Calculated properties

According to harmonic transition-state theory on RPBE//rev-vdW-DF2, the splitting of surface-bound AlO into adsorbed aluminum and oxygen atoms on Mo(111) (remark: the barrier may be too low, as DFT didn't follow the whole path) has a decadic logarithm of the forward rate coefficient in s⁻¹ at 200 °C of 7.9, a decadic logarithm of the forward rate coefficient in s⁻¹ at 300 °C of 8.8, a decadic logarithm of the forward rate coefficient in s⁻¹ at 400 °C of 9.4 and a log10 of the backward rate constant in site⁻¹ s⁻¹ at 300 °C and unit coverages of 10.0.
At the transition-state theory on optB88-vdW//r2SCAN+rVV10 (no better than guessing on published processes) level, the initial uptake of dicarbonyl(cyclopentadienyl)(ethyl)ruthenium after the inhibitor (dimethylamino)trimethylsilane (100 Pa; a layer with a one-molecule gap in each cell wherever it stays, which leaves SiOCH with none) on clean Cu(111) vs. SiOCH modelled as methylated a-SiO2 with 2.8 Si-CH3/nm² and 1.4 OH/nm² (precursor partial pressure 10 Pa) (remark: r2SCAN+rVV10 missed its lab check on sticking probabilities; first steps on ideal surfaces, not a film's selectivity; one patch of a glass that a learned potential made; the limits are for a further step that takes 1 s or no time; the slab may have a lower form; this approach missed its lab check on selectivity; uptake on Cu(111) may be too low) shows a lower bound on the base-10 logarithm of the uptake rate on Cu(111) relative to SiOCH at 150 °C of 3.3, a lower bound on the base-10 logarithm of the uptake rate on Cu(111) relative to SiOCH at 250 °C of 1.6, a lower bound on the base-10 logarithm of the uptake rate on Cu(111) relative to SiOCH at 350 °C of -0.7, an upper limit of log10(R_Cu(111)/R_SiOCH) for uptake at 150 °C of 8.2, an upper limit of log10(R_Cu(111)/R_SiOCH) for uptake at 250 °C of 5.6 and an upper limit of log10(R_Cu(111)/R_SiOCH) for uptake at 350 °C of 4.0.
At the transition-state theory with Eckart tunneling on ωB97M-V//ωB97X-D3(BJ) level, the gas-phase protolysis SnCl4 + HI → SnCl3I + HCl (remark: this method missed its lab check on rates) shows a log₁₀ reaction probability per collision (100 °C, high-pressure limit) of -14.7, a log₁₀ reaction probability per collision (200 °C, high-pressure limit) of -12.3, a log₁₀ reaction probability per collision (300 °C, high-pressure limit) of -10.7 and a log₁₀ reaction probability per collision (400 °C, high-pressure limit) of -9.6.
At the ωB97M-V/SMD//B3LYP-D4 level, the third transition state in the aqueous cleavage of the Ge-O bond of Ge(OH)F2-OGe(OH)3 (a cluster model of GeO2) by H2O2 (keeping its O-O bond) (3 further explicit waters, etchant at 1 mol/L, associative path; at this point: H transfer) shows a Wiberg bond index of the Ge–O bond to the leaving group of 0.61, an IAO-derived charge of the germanium center of 1.77 e and an IAO atomic charge on the departing O atom of -0.96 e.